a PtS2 monolayer on a polar single-layer α-In2Se3 substrate (cells: 2×2 on √3×√3, twist: 30°, polar layer: strained to match, dipole away from PtS2, sixfold side at the interface) was studied in r2SCAN+rVV10 (remark: not checked against measurements), where its E_V − E_vac for PtS2 (E_vac taken beneath the polar layer) equals -5.154 eV.